Computed values

substrate-free ultrathin HfO2 film (polar orthorhombic Pmn21 parent phase, (110) orientation, 5 cation layers), hkl in the 3.4 × 5.1 × 3.8 Å cell setting, O → 2 F substitution at a coverage of 2 per 47 Å² on each surface by r2SCAN+rVV10 (remark: not checked against measurements; the k-mesh can miss a band edge) => ionisation energy (mean of both faces) 8.73 eV, electron affinity (mean of both faces) 4.25 eV, calculated band gap (counting any surface states) 4.48 eV
slab model of the tetragonal Hf0.5Zr0.5O2 (001) surface (P42/nmc, free-standing, 4 cation layers), clean slab, Hf and Zr on alternating planes, indexed to a 3.6 × 3.6 × 5.2 Å bulk cell by r2SCAN+rVV10 (remark: not checked against measurements; it may have no barrier to the lower form; only metastable; the k-mesh can miss a band edge) => ionisation energy (mean of both faces) 7.61 eV, electron affinity (mean of both faces) 3.51 eV, calculated band gap (counting any surface states) 4.11 eV
m-ZrO2 (100) slab in vacuum (P21/c, 6 cation layers), F substituted for O at 2 F per O, 2 O replaced per 28 Å² on each face by r2SCAN+rVV10 (remark: the same calculation in HSE06 missed its lab check; the k-mesh can miss a band edge) => ionisation energy (from the bulk band edge, mean of both faces) 7.75 eV